First-principles data

Formula & Case & Method & Remark & Result \\
\hline
the gas-phase ligand exchange Ir(CH2CHCH2)(CO)3 + Al(CH3)3 → Ir(CH3)(CO)3 + Al(CH2CHCH2)(CH3)2 & - & ωB97M-V//ωB97X-D3(BJ) & not checked against measurements; part of the path wasn't followed, so the barrier may be higher; a lower saddle may exist & ΔH‡(298 K) relative to separated reactants on the singlet surface 64.7 kJ/mol \\
the gas-phase reaction As(OEt)3 + NH3 → As(NH2)(OEt)2 + EtOH & - & r2SCAN-D4//PBE0-D3(BJ) & not checked against measurements; the barrier from the reactants' complex may be much higher & H$_{TS}$ − ΣH(separated reactants) at 298 K, one step 76.3 kJ/mol \\
gas-phase reaction Sb(SiMe3)3 + HF → Sb(SiMe3)2F + SiHMe3 & - & PBE0-D3(BJ) & not checked against measurements; the barrier from the reactants' complex may be much higher & H$_{TS}$ − ΣH(separated reactants) at 298 K, one step 188.3 kJ/mol; entropic term ΔS‡ of the one-step barrier at 298 K and 1 bar, measured from separated reactants -125 J/(mol K) \\
gas-phase reaction MoCl5 + Si(OOH)(OSiH3)3 → Mo(OOSi(OSiH3)3)Cl4 + HCl & second reactant: a molecular model of a hydroperoxide; surface modeled: silica & PBE0-D3(BJ)//ωB97X-D3(BJ) & not checked against measurements; another of the model's groups binds in the highest saddle, which may lie too low & ΔH‡ (298 K, doublet path, vs. separated reactants) 3.8 kJ/mol \\